First-principles data

| crystal | space group | case | method | remark | result |
|---|---|---|---|---|---|
| ordered Sn0.5Si0.25Ge0.25Se2 | - | atomically thin sheet | GLLB-SC | - | calculated bandgap 0.46 eV |
| 1T-SnSe2 | P-3m1 | sheet, 3 layers | PBEsol+D3 | - | ionization energy 5.92 eV |
| Al2Ga | C2/c | - | DFT (PBEsol) | - | unit-cell parameter a 4.994 Å; lattice constant b 8.692 Å; lattice parameter c 4.882 Å; crystal density 4.101 g/cc; average nearest-neighbor distance 2.823 Å; ∠(a, c) of the conventional cell 109.1 ° |
| ZrN | - | (10-10) film, about 8 Å thick | r2SCAN meta-GGA | - | workfunction 4.00 eV |
| B2 RuTi | Pm-3m | (110) surface plane, 13.1 Å thick | DFT (PBE) | - | surface energy σ 2.52 J/m^2 |
| VTaO5 | P21/m | nitrogen-for-oxygen substitution (site 2 of 5), 10% N substitution | r2SCAN meta-GGA | - | unit-cell parameter a 3.897 Å; lattice constant b 3.764 Å; lattice parameter c 12.50 Å; mean dopant-site bond length (CN = 2) 2.008 Å; change in cell volume per atom 1.436 % |
| zinc-blende TiC | - | (110) surface plane, 6.7 Å thick | DFT (PBEsol) | - | EA 3.48 eV |
| ordered Mg0.5Zn0.5O | P3m1 | neutral interstitial lithium atom, biaxially strained by +1.5% in the (0001) plane, supercell of 36 atoms, pure-element chemical potentials | r2SCAN meta-GGA | doubtful: it includes the strain energy of another functional's geometry | defect formation energy 1.06 eV |
| ε-FeSi | P213 | boron-for-silicon substitution, on 1 of 16 sublattice sites | DFT (PBEsol) | - | net spin magnetic moment per cell 0.999 Bohr magnetons; maximum local spin moment 0.146 Bohr magnetons |
| ordered RuGe0.25Si0.75 | R3 | indium-for-germanium substitution, on 1 of 4 sublattice sites | SevenNet-0 (machine-learned potential) | - | substitution energy 0.88 eV |
| ZnSnMg6O8 | C2/m | - | DFT-LDA | - | calculated maximum bandgap in the neighbourhood of the Fermi energy 1.807 eV; calculated E_LUMO − E_HOMO 1.807 eV |
| Pb3Zn | Pm-3m | - | r2SCAN meta-GGA | doubtful | DOS within ~0.4 eV of EF 0.493 states/eV per atom |
| Bi2PdPtY2 | R3m | - | PET-MAD-S 1.6 (machine-learned potential) | - | volume per atom 24.9 A^3/atom |
| Sb2POCl | P4/nmm | - | PBE+D3(BJ) | - | DOS within ~0.2 eV of EF 0.181 states/eV per atom |
| ordered In0.6Al0.4As0.8Sb0.2 | Cm | - | DFT (PBEsol) | without LO-TO splitting | highest phonon wavenumber at q = 0 (without LO–TO splitting) 343 1/cm |
| MnGe | P213 | (001) surface, 4.6 Å film | RPBE | doubtful: it includes the strain energy of another functional's geometry | surface energy σ 0.88 J/m^2 |